First-principles data

SevenNet-0 (machine-learned potential) run on ordered FeGe0.5Si0.5 (space group P21) finished: Hill-averaged shear modulus G_H = 48.78 GPa, Young's modulus (Voigt–Reuss–Hill average) = 130.9 GPa, ν_H = 0.341, polycrystalline longitudinal sound velocity = 5.213 km/s, shear sound speed (polycrystalline) = 2.558 km/s, Debye temperature (elastic) = 375.4 K
MACE-MPA-0+D3(BJ) (machine-learned potential) run on Sc2In2Al3N7 (space group R3m) finished: Hill-averaged shear modulus G_H = 133.8 GPa, Young's modulus (Voigt–Reuss–Hill average) = 335.1 GPa, elastic stiffness c11 = 416.2 GPa, elastic stiffness c12 = 154.5 GPa, elastic stiffness c13 = 105.5 GPa, elastic stiffness c33 = 463.1 GPa
EAM (force field) run on Pt2CoNi5 (space group Immm) finished: Hill-averaged shear modulus G_H = 67.44 GPa, Young's modulus (Voigt–Reuss–Hill average) = 182.2 GPa, highest Γ-point phonon frequency of the simulation cell = 289.9 1/cm, mixing energy relative to PtNi3 and PtCo3 in the Cmmm structure = 1.682 meV atom⁻¹, ν_H = 0.351, polycrystalline longitudinal sound velocity = 4.690 km/s
MACE-MPA-0 (machine-learned potential) run on In2GaAlO6 (space group Cm) finished: Hill-averaged shear modulus G_H = 58.90 GPa, Young's modulus (Voigt–Reuss–Hill average) = 153.8 GPa, highest Γ-point phonon frequency of the simulation cell = 722.9 1/cm, mixing energy relative to Ga3AlO6 and In3AlO6 in the Cm structure = -60.37 meV atom⁻¹, ν_H = 0.305, polycrystalline longitudinal sound velocity = 6.127 km/s
PET-OMat-S+D3(BJ) (machine-learned potential) run on Cd3ZnSe3S (space group Pm) finished: Hill-averaged shear modulus G_H = 17.08 GPa, Young's modulus (Voigt–Reuss–Hill average) = 46.38 GPa, mixing energy relative to Cd3ZnSe4 and Cd3ZnS4 in the Pmm2 structure = 2.161 meV atom⁻¹
PET-OMat-S (machine-learned potential) run on Co3Ni2 (space group C2/m) finished: Hill-averaged shear modulus G_H = 95.74 GPa, Young's modulus (Voigt–Reuss–Hill average) = 242.7 GPa, ν_H = 0.267, polycrystalline longitudinal sound velocity = 5.772 km/s, shear sound speed (polycrystalline) = 3.252 km/s, Debye temperature (elastic) = 487.4 K
PET-OMAD-S (machine-learned potential) run on Ta3As2P (space group Cmcm) finished: Hill-averaged shear modulus G_H = 104.0 GPa, Young's modulus (Voigt–Reuss–Hill average) = 261.2 GPa, highest Γ-point phonon frequency of the simulation cell = 362.5 1/cm, mixing energy relative to TaAs and TaP in the P63/mmc structure = 1.194 meV atom⁻¹
PET-OMAD-S (machine-learned potential) run on GeC3Si12 (space group Pm) finished: Hill-averaged shear modulus G_H = 52.53 GPa, Young's modulus (Voigt–Reuss–Hill average) = 134.8 GPa, highest Γ-point phonon frequency of the simulation cell = 743.1 1/cm, mixing energy relative to GeSi3 and CSi3 in the R3m structure = 57.79 meV atom⁻¹